Calculations on Zr4B2TeSe in P-6m2 with AM05 yield an average volume per atom of 17.8 Å^3/atom.

Calculations on rhombohedral BaIrZnIn in R3m with BLYP yield a calculated band-gap energy of 0.00 eV.

Calculations on CsGeSb in P3m1 with r²SCAN yield an E_f of -0.32 eV atom⁻¹.

With WC, we obtain for trigonal Al3As2Sb in P3m1 an effective mass of electrons of 0.09 m_0.

Calculations on orthorhombic Na3Ba2CaP2As in Amm2 with GGA-PBEsol yield a transverse sound velocity v_t of the polycrystalline aggregate of 2.650 km s⁻¹ and a Θ_D (elastic) of 293.9 K.

With PET-OMat-S (machine-learned potential), we obtain for YScAlN3 in P3m1 (+1% uniaxial strain along [0001]) a mean phonon thermal conductivity κ_ph at a temperature of 300 K of 5.989 W/m-K, a phonon thermal conductivity perpendicular to the c-axis at 300 K of 5.904 W/m-K, a lattice contribution to the c-axis thermal conductivity at 300 K of 6.160 W/m-K and a directionally averaged lattice thermal conductivity at 300 K without isotope scattering of 5.990 W/m-K.

Calculations on Ru2NiAl3 in P-3m1 (at 2.5 GPa) with HSE yield a density of states within about 0.2 eV of the Fermi energy of 0.179 states/eV per atom.

With GGA-PBEsol, we obtain for rhombohedral MgAgCl3 in R-3 a C33 of 49.68 GPa, a C44 of 3.08 GPa, a Poisson's ratio (Hill) of 0.422, a speed of sound (longitudinal, polycrystalline) of 3.824 km s⁻¹, a transverse sound velocity v_t of the polycrystalline aggregate of 1.404 km s⁻¹ and a Θ_D (elastic) of 170.5 K.

Calculations on LuNbO4 in F-43m with HSE yield a calculated band-gap energy of 6.10 eV.

Calculations on tetragonal Ag4In in I4/m with r²SCAN yield a cell length a of 6.581 Å, a c-axis length of 4.188 Å, a theoretical density of 10.00 g/cc, an average nearest-neighbour interatomic distance of 2.918 Å and a mean separation ⟨d⟩ between silver and its 12 closest neighbors of 2.948 Å.

With BLYP, we obtain for tetragonal BaY2O2 in I4/mmm an average volume per atom of 29.4 Å^3/atom.

With PET-OMat-S (machine-learned potential), we obtain for monoclinic Cd3HgSTe3 in Pm (at 1.5 GPa) (remark: without LO-TO splitting) a highest-frequency Γ mode without LO–TO splitting of 241 cm-1.